Within transition-state theory on rev-vdW-DF2//r2SCAN+rVV10, the reaction [CHO2]* + Ru(EtCp)2 → EtCp* + [CHO2]Ru(EtCp) (Ru(EtCp)2 = bis(ethylcyclopentadienyl)ruthenium) at a full inhibitor layer of HCOOH (bound by HCOOH + OH* → CHO2* + H2O; 4.1 per nm²) on amorphous SiO2 with 4.1 OH per nm² (1.45 nm² cell, gas at 10 Pa) (remark: not checked against measurements; one patch of a glass that a learned potential made; the slab has a lower form; with estimated vibrations) is found to have an Ea,des of the gaseous product at 250 °C (Arrhenius) of 0.94 eV and a base-10 logarithm of the product desorption rate constant in s⁻¹ at 250 °C of 9.9.